formula	space group	system	method	remark	result
trigonal TiPt3S4Se4	P3m1	at 1 GPa	GFN1-xTB (tight binding)	doubtful: it relaxed to a cell whose proportions differ from the given one's by over 8%	mean atomic volume 17.4 Å3/atom
trigonal AgCo4Ni3	P3m1	-1.5% biaxial strain in the (0001) plane	DFT-r2SCAN	-	mean atomic volume 11.3 Å3/atom
orthorhombic Na2FeSnS4	Fmm2	on the lattice of Ag2FeSnS4	DFT-PBEsol	-	average nearest-neighbor distance ⟨d_NN⟩ 2.321 Å; mean bond length between the Na site and its 4 nearest neighbours 2.543 Å
tetragonal Mg4Pd3In	P4/mmm	-	SCAN+rVV10	doubtful: it includes the strain energy of another functional's geometry	E_f -0.64 eV atom⁻¹